Computed values

[PBEsol ΔSCF on r2SCAN+rVV10 geometries] clean (110)-oriented NiAl surface, Ru atom (in a molecule with no bond to the surface; bonded to 10 C) of intact adsorbed Ru(EtCp)2, θ = 1.08 nm⁻² (remark: its lab check passed, but had no case like this; its calibration, in a metal, may not carry over; the hole is probably overscreened in this small cell; a charge-transfer final state, so the main line may lie higher; less sure for a transition metal in a compound): ruthenium 3d5/2 electron binding energy below the Fermi level after calibration against a single experimental peak = 280.08 eV
[r2SCAN+rVV10] P at the S site of monolayer PdS₂ in the pentagonal phase (free-standing) (remark: such values missed their lab check): E(+1/0) - E_VBM = -0.20 eV, E_CBM - E(+1/0) = 1.64 eV, position of the +1/0 defect transition level relative to E_vac = -5.95 eV, E(0/-1) - E_VBM = 1.20 eV, E_CBM - E(0/-1) = 0.23 eV, position of the 0/-1 defect transition level relative to E_vac = -4.55 eV
[r²SCAN] Fd-3m germanium host with phosphorus impurities at 3.12% occupancy of the Ge site (1.4×10²¹ cm⁻³), regularly spaced neutral dopants, constrained to the pristine r2SCAN cell, no SO coupling, CBM assigned to the L point (remark: the same calculation in HSE06 missed its lab check; the band edge that is followed isn't the host's outermost in this method): calculated bandgap shift upon doping, measured between the host-like band edges = -0.034 eV
[ωB97M-V/SMD//B3LYP-D4] F⁻-assisted aqueous reaction Si(NH₂)₃-N(SiH₃)₂ + H2O (Si–N cleavage, silicon nitride cluster model), microsolvated by 3 extra waters, 1 mol/L etchant, associative route (remark: this method missed its lab check; ωB97M-V's Si-N barriers are far below those from measured etch rates): electronic part (gas phase) of the Gibbs activation barrier at 25 °C = 3.2 kJ/mol, implicit solvation term in ΔG‡ (25 °C) = 30.4 kJ/mol, ΔZPVE term in ΔG‡ (25 °C) = -0.8 kJ/mol, thermal enthalpy contribution to the Gibbs free energy of activation at 25 °C = -4.8 kJ/mol, −TΔS contribution to ΔG‡ at 25 °C = 65.2 kJ/mol
[vdW-DF2] MoOCl₄ on clean Rh(111), coverage 1.01 per nm², reacted: split into MoOCl2 (on Rh) and 2 × Cl (on Rh), 2 Mo-Cl bonds opened (remark: the same calculation in r2SCAN+rVV10 missed its lab check; other products may be lower): reactive adsorption energy E_ads vs. gas-phase adsorbate (more negative = stronger binding) = -3.00 eV
[HSE06 ΔSCF on r2SCAN geometries] β-Si₃N₄, Ga_Si, charge -1, atom: Si with 4 N at 1.68 to 1.75 Å, 2.9 Å from the defect (remark: such values missed their lab check; the frozen core may make Si's shifts 10 to 20% too large): change in silicon 2p binding energy from its perfect-crystal value = -0.77 eV
[PBEsol (partly with r2SCAN force constants) + T-matrix and Boltzmann transport] baddeleyite-type HfO₂, F_O, threefold-coordinated O site, -1 charge state, free-carrier scattering neglected, defect concentration 1×10²⁰ cm⁻³ (remark: the same calculation in r2SCAN missed its lab check on dopants that give free carriers; the defect's scattering is probably a little low; the change in the bonds probably reaches beyond the atoms calculated; the host's anharmonic force constants fit less well than usual; sensitive to a small gap between the defect's levels): mean phonon-defect scattering rate at 1.5 THz (force-constant perturbation only) = 4.3 ns⁻¹, mean phonon-defect scattering rate at 2 THz (force-constant perturbation only) = 15 ns⁻¹, mean phonon-defect scattering rate at 3 THz (force-constant perturbation only) = 60 ns⁻¹, mean phonon-defect scattering rate at 4 THz (force-constant perturbation only) = 71 ns⁻¹, mean phonon-defect scattering rate at 6 THz (force-constant perturbation only) = 60 ns⁻¹, mean phonon-defect scattering rate at 8 THz (force-constant perturbation only) = 87 ns⁻¹
[ωB97M-V/SMD//B3LYP-D4] the first intermediate in the aqueous cleavage of the Si-Si bond of Si(AsH2)(SiH3)(OH)-SiH3 (a cluster model of silicon with arsenic) by OH⁻, 3 further explicit waters, etchant at 1 mol/L, associative path; at this point: adduct: Si–Si(leaving group) Wiberg bond index = 0.93, intrinsic atomic orbital (IAO) charge on the Si center = 0.89 e, IAO atomic charge on the departing Si atom = 0.32 e